Calculated properties

Crystal  Symmetry  Case  Functional  Remark  Substitution energy [eV]
ZnPdIr2Sc4  No. 166  Ga dopant on a Zn site, 1 in 4  r2SCAN meta-GGA  -  -0.22
ZnMn3C2  No. 194  Cr dopant on a Mn site (3-fold site), 1 in 24  r2SCAN+rVV10  doubtful: it includes the strain energy of another functional's geometry  0.10
TiCaGe2O7  No. 5  P dopant on an O site (site 2 of 4), 1 in 21  DFT (PBEsol)  -  5.72
Ga5InP3As3  No. 156  Pb dopant on an In site, 1 in 4  DFT (PBEsol)  -  1.35
kesterite Cu2ZnGeS4  I-4  Pb substituting for Cu (site 1 of 2), 1 in 8  PET-MAD-S 1.6 (machine-learned potential)  -  1.74
Zr2V3Ir  R-3m  Mo substituting for V, 1 in 12  r2SCAN meta-GGA  -  0.18
HgCuAgSiSe4  No. 82  Cd dopant on a Hg site, 1 in 4  r2SCAN meta-GGA  -  -0.96
AgAlSnSe4  Imma  Br substituting for Se (next to 1 Ag, 2 Al and 1 Sn), 1 in 16  SCAN  doubtful: it includes the strain energy of another functional's geometry  -0.37